First-principles data

amorphous SiOₓ with x = 1.75 (modelled as Si40O70), one HF molecule, at one cell's bottleneck, centred 2.72 Å from the nearest atom of the undisturbed glass, closest contact H to O 2.05 Å
functional: PBE0-D3(BJ) on r2SCAN+rVV10 geometries
remark: not checked against measurements; the glass is a bond-switching model
permeation activation energy EP (maximum along the most favorable pathway through the glass, measured from the free gas): -0.15 eV
diffusion barrier (highest point on the lowest-barrier path through the glass, relative to the lowest-energy site): 0.39 eV

a-Sc₂O₃, one Ne atom, at one cell's bottleneck, in a ring of 4 Sc and 4 O atoms, centred 1.92 Å from the nearest atom of the undisturbed glass, closest contact Ne to O 2.16 Å
functional: r2SCAN on r2SCAN+rVV10 geometries
remark: not checked against measurements; a learned potential made the glass
permeation activation energy EP (maximum along the most favorable pathway through the glass, measured from the free gas): 2.27 eV
diffusion barrier (highest point on the lowest-barrier path through the glass, relative to the lowest-energy site): 1.37 eV